Computed values

Crystal  Case  Functional  Remark  Result
reaction HfH(cyclo[CCHCHCHCH])(NH)Cl* → HfH(cyclo[CCHCHCHCH])(NH)* + Cl* on Hf/N-terminated HfN(100)  -  rev-vdW-DF2  this method puts whole depositions too far uphill  reaction energy (each species adsorbed separately) -0.02 eV
amorphous SiO2 with 4.1 OH per nm²  etch step (*O)3SiF + HF(g) + NH3(g) → (*O)2SiF2 + *OH + NH3(g) (HF breaking the Si-O back bond, with NH3 as the proton's relay), at a site where one Si atom starts bonded to F at 1.59, O at 1.60, O at 1.63, O at 1.63 Å, 1.45 nm² cell  ωB97M-V//r2SCAN+rVV10 with a CCSD(T) cluster correction  not checked against measurements; one patch of a glass that a learned potential made; one site of one small amorphous model; the reference surface relaxed to a lower form; the surface is metastable, as it has a lower form  reaction energy (from the separated reactants to the separated products) -1.01 eV; reaction energy (from the separated reactants to the adsorbed products, before desorption) -1.68 eV
the reaction CH2CH(CH)O* → CHCH(CH)O* + H* on Ir(100)  -  optB88-vdW//rev-vdW-DF2  not checked against measurements  reaction energy (each species adsorbed separately) 0.03 eV
CH3CH(CH2)NCHCH* dissociation to CH3CH(CH)NCHCH* and H* on NiSi(010) with mixed Ni/Si termination (indexed with b < a < c)  -  r2SCAN+rVV10//rev-vdW-DF2  not checked against measurements  reaction energy (each species adsorbed separately) 0.48 eV